We ran SevenNet-0 (machine-learned potential) on KAlC2O6 (R-3) and found that its elastic stiffness constant C44 is 16.40 GPa, its Hill-averaged Poisson ratio is 0.263, its polycrystalline P-wave velocity is 6.217 km/s, its isotropic aggregate VS is 3.525 km/s and its Debye characteristic temperature from elastic data is 512.1 K.

When In2Ga3NAs4 (R3m, no. 160) is calculated with DFT-PBEsol, the elastic stiffness constant C44 is 30.95 GPa, the Hill-averaged Poisson ratio is 0.286, the empirically estimated Vickers hardness is 5.373 GPa, the polycrystalline P-wave velocity is 4.586 km/s, the isotropic aggregate VS is 2.510 km/s and the Debye characteristic temperature from elastic data is 296.8 K.

When W2RuN (P-6m2, no. 187) is calculated with PET-OMat-S (machine-learned potential), the elastic stiffness constant C44 is 110.0 GPa, the Hill-averaged Poisson ratio is 0.323, the polycrystalline P-wave velocity is 5.484 km/s, the isotropic aggregate VS is 2.804 km/s and the Debye characteristic temperature from elastic data is 400.1 K.

We ran DFT-PBEsol on CoNbO3 (R-3, no. 148) (remark: not the ground state) and found that its elastic stiffness constant C44 is 42.10 GPa, its maximum site-projected spin moment is 1.945 Bohr magnetons, its Hill-averaged Poisson ratio is 0.448, its polycrystalline P-wave velocity is 5.511 km/s, its isotropic aggregate VS is 1.695 km/s and its Debye characteristic temperature from elastic data is 261.9 K.

We ran DFT-PBEsol on In3P2Sb (P-4m2, no. 115) and found that its elastic stiffness constant C44 is 33.85 GPa, its Hill-averaged Poisson ratio is 0.301, its empirically estimated Vickers hardness is 3.953 GPa, its polycrystalline P-wave velocity is 4.213 km/s, its isotropic aggregate VS is 2.249 km/s and its Debye characteristic temperature from elastic data is 245.6 K.

We ran PET-MAD-S 1.6 (machine-learned potential) on ZrPt2Ga (P63/mmc, no. 194) and found that its elastic stiffness constant C44 is 60.62 GPa, its Hill-averaged Poisson ratio is 0.329, its polycrystalline P-wave velocity is 4.447 km/s, its isotropic aggregate VS is 2.245 km/s and its Debye characteristic temperature from elastic data is 289.9 K.

We ran PET-MAD-S 1.6 (machine-learned potential) on ordered Cs0.5K1.5Te (P-4m2, no. 115) and found that its elastic stiffness constant C44 is 4.10 GPa, its Hill-averaged Poisson ratio is 0.313, its polycrystalline P-wave velocity is 2.654 km/s, its isotropic aggregate VS is 1.385 km/s and its Debye characteristic temperature from elastic data is 126.1 K.

We ran PET-OMAD-S (machine-learned potential) on Cd3HgSeTe3 (R3m, no. 160) and found that its elastic stiffness constant C44 is 11.58 GPa, its Hill-averaged Poisson ratio is 0.353, its polycrystalline P-wave velocity is 3.087 km/s, its isotropic aggregate VS is 1.471 km/s and its Debye characteristic temperature from elastic data is 153.9 K.

We ran PET-OMAD-S (machine-learned potential) on Ba4PBiO (I4mm) and found that its elastic stiffness constant C44 is 13.16 GPa, its Hill-averaged Poisson ratio is 0.322, its polycrystalline P-wave velocity is 3.072 km/s, its isotropic aggregate VS is 1.575 km/s and its Debye characteristic temperature from elastic data is 161.9 K.

We ran DFT (LDA) on SrLaAgIn (F-43m, no. 216) and found that its elastic stiffness constant C44 is 28.85 GPa, its Hill-averaged Poisson ratio is 0.329, its polycrystalline P-wave velocity is 3.363 km/s, its isotropic aggregate VS is 1.698 km/s and its Debye characteristic temperature from elastic data is 186.8 K.

When V2Sn (I4/mmm, no. 139) is calculated with PET-OMAD-S (machine-learned potential), the elastic stiffness constant C44 is 74.43 GPa, the Hill-averaged Poisson ratio is 0.303, the polycrystalline P-wave velocity is 5.515 km/s, the isotropic aggregate VS is 2.930 km/s and the Debye characteristic temperature from elastic data is 392.0 K.

When AgHg2GaSe4 (I-42m, no. 121) is calculated with PET-OMAD-S (machine-learned potential), the elastic stiffness constant C44 is 23.00 GPa, the Hill-averaged Poisson ratio is 0.362, the polycrystalline P-wave velocity is 3.272 km/s, the isotropic aggregate VS is 1.521 km/s and the Debye characteristic temperature from elastic data is 171.1 K.

We ran DFT-r2SCAN on CrCoSe2 (P-31m, no. 162) (remark: doubtful) and found that its elastic stiffness constant C44 is 34.26 GPa, its Hill-averaged Poisson ratio is 0.348, its polycrystalline P-wave velocity is 4.700 km/s, its isotropic aggregate VS is 2.270 km/s and its Debye characteristic temperature from elastic data is 294.9 K.

We ran PET-MAD-S 1.6 (machine-learned potential) on VTaAl6 (P4/mmm, no. 123) and found that its elastic stiffness constant C44 is 103.7 GPa, its Hill-averaged Poisson ratio is 0.183, its polycrystalline P-wave velocity is 7.032 km/s, its isotropic aggregate VS is 4.380 km/s and its Debye characteristic temperature from elastic data is 582.4 K.

We ran PET-MAD-S 1.6 (machine-learned potential) on Na2InGaS4 (I-42m) and found that its elastic stiffness constant C44 is 4.67 GPa and its Hill-averaged Poisson ratio is 0.396.

We ran PET-OMAD-S+D3(BJ) (machine-learned potential) on CuAlBr4 (I-4, no. 82) and found that its elastic stiffness constant C44 is 16.86 GPa, its Hill-averaged Poisson ratio is 0.260, its polycrystalline P-wave velocity is 2.715 km/s, its isotropic aggregate VS is 1.546 km/s and its Debye characteristic temperature from elastic data is 173.4 K.